Calculated properties

Task: estimate the DFT (PBE) result for orthorhombic VBaO2S (space group Pmm2, #25) (+1.5% uniaxial strain parallel to [010]) (remark: doubtful).
Answer: strain-induced change in total energy 1.078 meV atom⁻¹

Task: estimate the WC result for a sheet of MoS2 (+1.2% biaxial strain in its plane).
Answer: strain-induced change in total energy 3.938 meV atom⁻¹ and mean in-plane stress (σxx + σyy)/2 (negative in compression) 1.978 N/m

Task: estimate the GFN1-xTB (tight binding) result for Ge3Si5 (space group P3m1) (-0.5% biaxial strain in the (0001) plane).
Answer: strain-induced change in total energy 0.618 meV atom⁻¹ and average of the two in-plane principal stresses (tension taken as positive) -0.868 GPa

Q: What does DFT (PBEsol) give for hexagonal Re3N (space group P-6m2, #187) ((11-20) in-plane biaxial strain of +3%)?
A: The strain-induced change in total energy is 54.05 meV atom⁻¹ and the average of the two in-plane principal stresses (tension taken as positive) is 22.96 GPa.

Q: What does PET-MAD-S 1.6+D3(BJ) (machine-learned potential) give for O3-NaScO2 (space group R-3m) (-2.4% uniaxial strain along [0001])?
A: The strain-induced change in total energy is 3.419 meV atom⁻¹ and the tension-positive uniaxial stress is -4.051 GPa.

Q: What does CHGNet 0.3.0 (machine-learned potential) give for dhcp Al (space group P63/mmc) (+3% biaxial strain in the (0001) plane)?
A: The strain-induced change in total energy is 3.249 meV atom⁻¹ and the average of the two in-plane principal stresses (tension taken as positive) is 1.065 GPa.

Q: What does CHGNet 0.3.0 (machine-learned potential) give for Fe5Co3 (space group Im-3m) (-3% biaxial strain in the (111) plane)?
A: The strain-induced change in total energy is 18.09 meV atom⁻¹ and the average of the two in-plane principal stresses (tension taken as positive) is -8.887 GPa.

Task: estimate the GFN1-xTB (tight binding) result for monoclinic NiPtCo2Si4 (space group Pm, #6) (shear strain of +4.5% between the [100] and [010] directions) (remark: doubtful: it relaxed to a cell whose proportions differ from the given one's by over 8%).
Answer: strain-induced change in total energy 4.480 meV atom⁻¹ and shear stress 2.331 GPa

Q: What does PET-MAD-S 1.6 (machine-learned potential) give for tetragonal Ru2TaTi (space group P4/mmm, #123) ((110) in-plane biaxial strain of +1%)?
A: The strain-induced change in total energy is 2.542 meV atom⁻¹ and the average of the two in-plane principal stresses (tension taken as positive) is 2.654 GPa.

Task: estimate the DFT (PBEsol) result for ScAlN2 (space group C2/m) (-3% uniaxial strain along [001], other dimensions held).
Answer: strain-induced change in total energy 12.71 meV atom⁻¹ and tension-positive uniaxial stress -14.24 GPa

Q: What does DFT (PBE) give for tetragonal ZnMgO2 (space group P4/mmm, #123) (-1.5% uniaxial strain parallel to [100])?
A: The strain-induced change in total energy is 1.656 meV atom⁻¹ and the tension-positive uniaxial stress is -3.619 GPa.

Q: What does DFT (PBEsol) give for trigonal Ba3P6N8O6 (space group P-3, #147) (shear strain of +1.5% between the [1-100] and [11-20] directions)?
A: The strain-induced change in total energy is 0.673 meV atom⁻¹ and the shear stress is 1.119 GPa.

Q: What does MACE-MPA-0 (machine-learned potential) give for perovskite LuLaO3 ((010) in-plane biaxial strain of -0.8%)?
A: The strain-induced change in total energy is 1.561 meV atom⁻¹ and the average of the two in-plane principal stresses (tension taken as positive) is -2.155 GPa.

Task: estimate the GFN1-xTB (tight binding) result for tetragonal Pb5STe4 (space group I4/mmm, #139) (+1.5% uniaxial strain parallel to [100]).
Answer: strain-induced change in total energy 0.505 meV atom⁻¹ and tension-positive uniaxial stress 0.456 GPa

Task: estimate the SevenNet-0 (machine-learned potential) result for trigonal PbSiGe2 (space group P3m1, #156) (-0.75% uniaxial strain parallel to [0001]).
Answer: strain-induced change in total energy 0.181 meV atom⁻¹ and tension-positive uniaxial stress -0.271 GPa

Q: What does DFT (PBEsol) give for Pb3Ti2SnO9 (space group P4mm) (+1.5% biaxial strain in the (001) plane)?
A: The strain-induced change in total energy is 2.722 meV atom⁻¹ and the average of the two in-plane principal stresses (tension taken as positive) is 2.524 GPa.